First-principles data

compound; case; functional; remark; result
freestanding ZrO2 membrane with (100) faces and 4 cation layers, derived from the antipolar orthorhombic Pbca polymorph; indexed on a 10.1 × 5.3 × 5.1 Å cell, bare; r²SCAN+rVV10; "the same calculation in HSE06 missed its lab check; the k-mesh can miss a band edge"; ionisation energy I from bulk Ev (mean of top and bottom faces) 7.75 eV
freestanding HfO2 membrane with (100) faces and 6 cation layers, derived from the monoclinic P21/c polymorph; with 4 H2O taken up on each face per 27 Å² cell; HSE06 on r²SCAN+rVV10 geometries; "this method missed its lab check; some molecules are loosely bound and turn easily; sensitive to the arrangement of H; the k-mesh can miss a band edge"; ionisation energy I from bulk Ev (mean of top and bottom faces) 8.54 eV
a free-standing (100) film of 6 cation layers cut from non-polar orthorhombic (Pbcn) Hf0.5Zr0.5O2; indexed on a 4.9 × 5.7 × 5.2 Å cell, Hf and Zr in alternate planes, with 2 H2O taken up on each face per 30 Å² cell; one-shot HSE06 on r²SCAN+rVV10 orbitals and geometries; "not checked against measurements; sensitive to the arrangement of H; the k-mesh can miss a band edge"; "E_vac − E_VBM averaged over both surfaces 8.28 eV; EA (average of both surfaces) 1.74 eV; calculated band-gap energy (counting any surface states) 6.54 eV"